DFT results

Task: estimate the rVV10 result for C5H8Cl8V2O5 [P21/c] (constrained to the C5H8Cl8Nb2O5 lattice).
Answer: compression modulus 7 GPa

Task: estimate the SevenNet-0 (machine-learned potential) result for Fe2NbV3 [P4/mmm] (remark: doubtful: it relaxed to a cell whose proportions differ from the given one's by over 8%).
Answer: compression modulus 184 GPa

Task: estimate the MACE-MPA-0 (machine-learned potential) result for OSc2Y6 [Fm-3m].
Answer: compression modulus 55 GPa

Task: estimate the PET-MAD-S 1.6 (machine-learned potential) result for hexagonal GePd2 [P-62m].
Answer: compression modulus 156 GPa

Task: estimate the DFT (PBEsol) result for Pb3S4Sn [Pm-3m].
Answer: compression modulus 60 GPa

Task: estimate the r2SCAN meta-GGA result for IO6PbSc [P312] (constrained to the GaPbIO6 lattice).
Answer: compression modulus 126 GPa

Q: What does HSE06 hybrid DFT give for NiPd2Sc4Zn [R-3m]?
A: The compression modulus is 105 GPa.

Task: estimate the DFT (PBEsol) result for AsI6KLi2 [R-3].
Answer: compression modulus 11 GPa